| formula | system | functional | remark | net growth per cycle (GPC) of Cu at 100 °C [atoms/nm²] |
|---|---|---|---|---|
| Cu growth on Cu(111) by thermal ALD from Cu(P(CH3)3)(acetylacetonate) and then SiH(CH3)3 | doses: 10 Pa for 2 s then 100 Pa for 10 s, with 5 s purges, acac: acetylacetonate | a mean-field microkinetic model on optB88-vdW//rev-vdW-DF2 (worse than guessing on published processes) | this model missed its lab check; the model has no sink for the precursor's carbon, so any that stays limits growth; unlimited, CVD-like growth from an endless supply of gas | 58000 |